Within PBEsol on HSE06 geometries, interstitial H (charge +1; 1.5 Å into the amorphous SiO2 from the interface at the Si face (0001) of 4H-SiC; nearest its centre are H at 0.0 Å, C at 1.1 Å and H at 1.7 Å) in a stack of SiO₂ (nitrided) on SiC (4H polytype, polar planes) (remark: atoms' shifts narrowly missed their lab check; one small model of the interface; includes a wider rearrangement of the stack; atoms move off their sites) is found to have an initial-state N 1s binding-energy shift caused by the defect (one atom 3.7 Å from the defect's centre) of -0.22 eV, an initial-state O 1s binding-energy shift caused by the defect (one atom 3.9 Å from the defect's centre) of 0.43 eV and an initial-state C 1s binding-energy shift caused by the defect (one atom 3.9 Å from the defect's centre) of 0.47 eV.

the protolytic cleavage of a ligand from ReCl₅ by (CH₃)₂NNH₂ yielding Re(CH₃N(CH₃)NH)Cl₄ and HCl in the gas phase was studied in ωB97M-V//ωB97X-D3(BJ) (remark: this method missed its lab check on transition metals' reaction enthalpies; strong spin-orbit coupling is left out), where its reaction enthalpy at 298 K equals -83.2 kJ/mol, its Gibbs energy of reaction at 100 °C and 1 bar equals -71.4 kJ/mol, its Gibbs energy of reaction at 200 °C and 1 bar equals -68.2 kJ/mol, its Gibbs energy of reaction at 300 °C and 1 bar equals -65.2 kJ/mol and its Gibbs energy of reaction at 400 °C and 1 bar equals -62.3 kJ/mol.

the reaction Rh(acac)(cod)* → Rh(cyclo[CH2CH2CHCHCH2CHCHCH])(acac)* + H* on Rh(211) precovered with 7.9 NH per nm² (1.78 nm² cell, acac: acetylacetonate, cod: 1,5-cyclooctadiene) was studied in harmonic transition-state theory on optB88-vdW//rev-vdW-DF2 (remark: the same calculation in rev-vdW-DF2 missed its lab check on clean surfaces' barriers; the surface itself rearranges; may be too fast, as any rise to the separated fragments isn't counted), where its log10 of the forward rate constant in s⁻¹ (200 °C) equals -1.1, its log10 of the forward rate constant in s⁻¹ (300 °C) equals 1.3 and its log10 of the forward rate constant in s⁻¹ (400 °C) equals 3.0.

Within HSE06, La on Al's site next to Y on Al's site in alpha-Al2O3 in R-3c (charge +1, spin 1/2, about C1 symmetry, nucleus: Al with 6 O at 1.84 to 1.97 Å, 1.87 Å from the atom with the most spin) (remark: the isotropic part lacks core polarization) is found to have a principal ²⁷Al hyperfine value (smallest in size) of -9.18 MHz, a principal ²⁷Al hyperfine value (middle in size) of -10.9 MHz and a principal ²⁷Al hyperfine value (largest in size) of -11.7 MHz.

Within r2SCAN+rVV10, the etch step (*Ge)2GeF2 + F(g) → (*Ge)GeF3 + *Ge• (F• breaking the Ge-Ge back bond; once the site has reacted with 1 F2) on Ge(100)-(2×1) surface with every surface dimer terminated by one F per atom (surface unit cell of 1.28 nm²) (remark: its electronic state is in doubt) is found to have a length of the new Ge-F bond in the product of 1.73 Å.

A defect pair of a Fe dopant on a Ga site and a Li dopant on a Ga site (Fe_Ga–Li_Ga) in beta-gallium oxide in C2/m, monoclinic (charge -1, spin 2, on the Ga site with 4 O at a mean 1.84 Å and the Ga site with 6 O at a mean 2.00 Å, about C1 symmetry, nucleus: O with 2 Ga at 1.86 to 1.94 Å and 1 Fe at 1.95 Å, 1.95 Å from the atom with the most spin) was studied in DD-PBE0 on HSE06 geometries, where its isotropic ¹⁷O hyperfine coupling a equals -16.8 MHz, its axial ¹⁷O hyperfine coupling b (A∥ = a + 2b) equals -2.99 MHz, its quadrupole coupling eQVzz/h of ¹⁷O equals 4.64 MHz and its net spin on the atom (in its Voronoi cell) equals 0.135 electrons.

Within HSE06 ΔSCF on r2SCAN geometries, an O atom (neighbours Zn at 1.99 Å (which has 5 O), Zn at 2.00 Å (4 O), Zn at 2.01 Å (4 O), Zn at 2.03 Å (4 O)) in amorphous indium zinc oxide with an atomic In:Zn ratio of 1:5 (pristine structure from quench run 3) (remark: not checked against measurements; a learned potential made the glass) is found to have a core-level O 1s binding-energy shift (relative to its element's mean in the defect-free film) of 0.16 eV.

Within binary-encounter-Bethe (BEB) theory on Hartree-Fock orbitals with an ωB97M-V threshold, gaseous InMe3(OMe2) (name: (dimethyl ether)trimethylindium) (remark: this method missed its lab check) is found to have a peak total electron-impact ionization cross section of 20.7 Å².

The etch step (*N)2SiF2 + HF(g) + NH3(g) → (*N)SiF3 + *NH + NH3(g) (HF breaking the Si-N back bond, with NH3 as the proton's relay; once the site has reacted with 1 HF; the site also has a dative bond to *NH) on amorphous Si3N4 with 4.3 NH2 and 4.3 NH per nm² (at the Si that starts bonded to F at 1.64, F at 1.68, N at 1.86, N at 1.96 and N at 1.96 Å, whose 1.86 Å bond breaks, 1.16 nm² cell) was studied in r2SCAN+rVV10 (remark: one patch of a glass that a learned potential made; one site of one small amorphous model; the surface is metastable, as it has a lower form), where its highest occupied level of the slab (before the step, relative to vacuum) equals -5.22 eV and its lowest unoccupied level of the slab (before the step, relative to vacuum) equals -1.50 eV.

Within PBEsol on HSE06 geometries, an Y dopant on a Hf site (Y_Hf) in ordered Hf₀.₅Zr₀.₅O₂ in Pc, monoclinic (polar orthorhombic phase, Hf and Zr in alternate (001) planes, charge 0, spin 1/2, about C1 symmetry, nucleus: Y with 7 O at 2.15 to 2.43 Å, part of the defect, 4.66 Å from the atom with the most spin) (remark: a lower, rearranged state exists; the defect's images may have set the spin's place) is found to have a net spin on the atom (in its Voronoi cell) of 0.003 electrons.

a single Ru adatom on Ta(110) with Mn in a quarter of its top layer was studied in RPBE (remark: not checked against measurements; the clean slab's structure differs between functionals; the added element's arrangement is assumed), where its hopping diffusion barrier in the easiest direction equals 0.732 eV and its barrier for exchange with a surface atom equals 0.530 eV.

Within rev-vdW-DF2, the reaction SiCl* → Cl* + Si* on Ni-terminated δ-Ni2Si(100) (axes b < a < c) precovered with 3.8 SiCl per nm² (1.05 nm² surface supercell) (remark: this method missed its lab check on clean surfaces' barriers) is found to have an activation barrier from the adsorbed reactant of 0.64 eV and a reverse activation barrier from the separately adsorbed products of 0.51 eV.